First-principles data

Formula, System, Method, Remark, Zinc-67 quadrupolar coupling C_Q [MHz]
non-crystalline InGaZnO4 formed by cooling at 270 kelvin per picosecond, "Zn atom (bonded to 4 O; to 5 O without the defect; 2.57 Å from the defect) at an O vacancy (charge 0; the missing O was bonded to 2 In and 2 Zn; nearest metals Zn at 1.7 Å, In at 1.9 Å, In at 2.1 Å, Zn at 2.6 Å and Zn at 3.2 Å)", LAK on r2SCAN geometries, such values missed their lab check; a learned potential made the glass, -15.7